Simulation summary

1. BaTiO3 in C2/c, (110) surface, 15.1 Å film: DFT (r2SCAN) calculated lowest direct band-gap energy E_dir 3.928 eV [lab value: bulk BaTiO3 (P4mm): smallest direct gap 3.05 eV (298 K, optical absorption)]
2. PtOF2, Se incorporated on the F sublattice (Se(F)) (2-fold site) in a sheet, 1 of 16 replaced: N12-SX (remark: doubtful) electron affinity χ 6.71 eV
3. Hg4Zn12SeS15 in Cm: hybrid DFT (HSE06) lattice parameter along the a axis 12.90 Å, b-axis lattice constant 15.66 Å, c-axis lattice parameter 9.384 Å
4. Sr4CaTe5 in I4/mmm, neutral Te self-interstitial (Te(i)), supercell of 30 atoms: DFT (r2SCAN) maximum host-atom displacement 3.308 Å
5. ScNiGa5 in P4/mmm, neutral missing Ni atom (v(Ni)), supercell of 28 atoms: DFT (r2SCAN) mean outward relaxation of the nearest neighbours around the defect -0.099 Å, maximum host-atom displacement 0.100 Å
6. Fe2Ni5(100) surface in C2/c, thickness t = 10.9 Å: r2SCAN+rVV10 E_vac − EF 4.27 eV
7. Ta11Ru(001) surface in Immm, thickness t = 6.9 Å: DFT (PBEsol) surface energy σ 2.83 J m⁻²
8. CaTi2Ir3(101) surface in P4/mmm, thickness t = 8.7 Å: DFT (r2SCAN) E_vac − EF 3.60 eV
9. half-Heusler TiFeTe, neutral antisite Te on the Ti sublattice (Te(Ti)), 48-atom supercell, elemental reference states: r2SCAN+rVV10 ΔEf 3.68 eV
10. NbPtCu2Ni2 in Imm2: DFT (LDA) electronic DOS in a window of about ±0.4 eV centered on the Fermi energy 0.611 states/eV per atom
11. TaRhCu4 in F-43m: PET-OMAD-S (machine-learned potential) bulk modulus 206 GPa
12. Ta10Nb3(010) surface in P-1, thickness t = 10.8 Å: DFT (PBEsol) E_vac − EF 3.96 eV
13. SnPd15Te16 in P-3m1: DFT (r2SCAN) electronic DOS in a window of about ±0.4 eV centered on the Fermi energy 0.517 states/eV per atom
14. Sc4AlInN6 in Cmmm: hybrid DFT (HSE06) (remark: doubtful: the cell and its end members may not have kept one structure) excess enthalpy over a mechanical mixture of I4/mmm Sc2InN3 and I4/mmm Sc2AlN3 21.25 meV per atom
15. Sc2Zn3Al in P63/mmc: MACE-MPA-0 (machine-learned potential) lowest optical phonon frequency at Γ (imaginary shown as negative) 76.36 cm-1
16. CdHg2Zn2Se5 in F222, As incorporated on the Se sublattice (As(Se)) (next to 2 Hg and 2 Zn), 1 of 15 replaced: DFT (PBEsol) substitution energy 1.50 eV
17. HfZr2S3Se3 in Cm: rev-vdW-DF2 enthalpy of formation -1.54 eV/atom
18. La2NiPtO6 in P21/c, (010) surface, 5.7 Å film: DFT (r2SCAN) (remark: doubtful: the gap is so narrow that the bands may be crossed or inverted) calculated Eg 0.04 eV
19. SrIr2SnSb in P4/nmm: r2SCAN-L (remark: doubtful: it includes the strain energy of another functional's geometry) enthalpy of formation -0.54 eV/atom
20. Mg2Zn3S5 in Imm2, (100) surface, 5.8 Å film: DFT (LDA) ionisation energy 6.13 eV
21. AgNi3In in C2/m: DFT (LDA) enthalpy of formation 0.09 eV/atom
22. CoPt4Cu5(001) surface in P-1, thickness t = 11.3 Å: hybrid DFT (HSE06) calculated Eg 0.00 eV
23. Ti3Pd3Ge2Si in P-62m, (10-10) surface, 11.3 Å film: DFT (r2SCAN) surface energy σ 2.10 J m⁻²
24. MgCd4O5(100) surface in I-4, thickness t = 7.8 Å: DFT (PBEsol) ionisation energy 5.62 eV
25. CoSeBr in Pmmn, neutral missing Co atom (v(Co)), supercell of 24 atoms: rVV10 electronic DOS in a window of about ±0.4 eV centered on the Fermi energy 0.777 states/eV per atom, spin polarization ratio near the Fermi energy -5.60 %, net spin magnetisation per cell 1.008 Bohr magnetons, highest spin moment of any atom 0.285 Bohr magnetons
26. Ti4MoC5 in R-3m: DFT (PBEsol) electronic DOS in a window of about ±0.4 eV centered on the Fermi energy 0.269 states/eV per atom, shear modulus (VRH average) 204.3 GPa, Young's modulus (Voigt–Reuss–Hill average) 495.4 GPa, stiffness matrix element C11 558.9 GPa, stiffness matrix element C12 139.4 GPa, stiffness matrix element C13 164.2 GPa
27. NiCu3(11-20) surface in P-6m2, thickness t = 3.7 Å: hybrid DFT (HSE06) (remark: doubtful: the cells may be in different spin or electronic states, so their differences needn't come from the stated change) electronic DOS in a window of about ±0.2 eV centered on the Fermi energy 0.207 states/eV per atom, spin polarization ratio near the Fermi energy -4.03 %, highest spin moment of any atom 0.945 Bohr magnetons
28. TaMo3Se7Te in P3m1: DFT (r2SCAN) electronic DOS in a window of about ±0.4 eV centered on the Fermi energy 0.232 states/eV per atom
29. NbMo2S2Se4 in Cm: rVV10 calculated Eg 0.00 eV
30. Sc4GaC2Sb in P-6m2: hybrid DFT (HSE06) (remark: doubtful: it includes the strain energy of another functional's geometry) enthalpy of formation -0.79 eV/atom
31. Sr2Pd4GeAs3 in P-4m2, neutral Sr vacancy, 30-atom cell: hybrid DFT (HSE06) electronic DOS in a window of about ±0.4 eV centered on the Fermi energy 0.418 states/eV per atom
32. CrRu2Zn in P4/mmm: DFT (LDA) (remark: doubtful: it includes the strain energy of another functional's geometry) enthalpy of formation 0.05 eV/atom